{"compound": "H-covered 4H-SiC(11-20)", "system": "reaction AlCH3(g) + H* → AlH(CH3)* (insertion in a surface bond) at a surface Si atom, 1.07 nm² cell", "method": "r2SCAN+rVV10", "Δμz per cell at the TS relative to the surface before reaction (z along the outward normal) [e Å]": 0.13, "change in the cell's outward dipole with the products adsorbed, from the surface before the step [e Å]": -0.02}
{"compound": "a-SiO2 with a surface fluorine concentration of 4.1 at./nm²", "system": "etch step (*O)SiF3 + H(g) → *OH + SiF3(g) (H• breaking the last Si-O back bond, from the O side; once the site has reacted with 1 HF), r(Si–F) 1.56, 1.57 and 1.57 Å, r(Si–O) 1.61 Å in the initial state, scission of the 1.61 Å bond, 1.45 nm² cell", "method": "r2SCAN+rVV10", "remark": "one patch of a glass that a learned potential made; one site of one small amorphous model; the surface is metastable, as it has a lower form", "Δμ per cell along the outward normal (final minus initial surface, any gaseous product removed) [e Å]": -0.12}
{"compound": "bare GaAs(110)", "system": "etch step (*As)2(*AsH)GaCl → the surface without it + GaCl(g) (GaCl leaving; once the site has reacted with 1 HCl), 1.35 nm² cell", "method": "r2SCAN+rVV10", "remark": "a structure isn't fully relaxed; it's only for a move to another site; the saddle may be that of another motion", "transition-state shift in the cell's outward dipole moment, referenced to the surface before the step [e Å]": 0.07}
{"compound": "chlorinated α-Al2O3(0001), with 5.1 terminal Cl and 5.1 bridging OH per nm²", "system": "reaction O-H* + SiH2Cl2 → O-SiH2Cl* + HCl (first ligand exchange), 1.37 nm² cell", "method": "r2SCAN+rVV10", "Δμz per cell (z outward, surface after the step minus surface before, any gaseous product removed) [e Å]": 0.16}
{"compound": "F-terminated Ge(100)-(2×1) (one F per dimer atom)", "system": "etch step (*Ge)2GeF2 + HCl(g) → (*Ge)GeClF2 + *GeH (HCl breaking the Ge-Ge back bond; once the site has reacted with 1 F2), cell area 1.28 nm²", "method": "r2SCAN+rVV10", "transition-state shift in the cell's outward dipole moment, referenced to the surface before the step [e Å]": 0.23, "Hirshfeld charge on the reacting Cl atom at the transition state [e]": 0.11, "Hirshfeld charge on the reacting H atom at the transition state [e]": 0.04, "change in outward dipole moment per cell from the initial surface to the adsorbed products [e Å]": 0.13}